compound	functional	remark	formation energy relative to CH4(g), H2O(g) and H2(g) [eV]
HCO surface species on ScSi(010) with Sc and Si in the topmost layer (axis lengths c < a < b)	r2SCAN+rVV10//rev-vdW-DF2	the same calculation in rev-vdW-DF2 missed its lab check; the program warned about an electronic state	0.82